DFT results

We ran rev-vdW-DF2 on Al(CH3)2Cl adsorbed on the Al-terminated (001) face of θ-CuAl2 after iodine preadsorption to 6.8 atoms per nm² (periodic surface cell of 1.46 square nanometres) and found that its intra-adsorbate Al–C bond length is 1.96 Å and its intra-adsorbate Al–Cl bond length is 2.17 Å.

We ran rev-vdW-DF2 on adsorbed Al(CH3)2 on Al-terminated Al3Ta(110) carrying 8.6 pre-adsorbed Cl per nm² (periodic surface cell of 1.4 square nanometres) (remark: the surface itself rearranges; the layer has a lower arrangement that the search missed; may include a further rebuilding of the surface) and found that its intra-adsorbate Al–C bond length is 1.95 Å and its intra-adsorbate C–H bond length is 1.10 Å.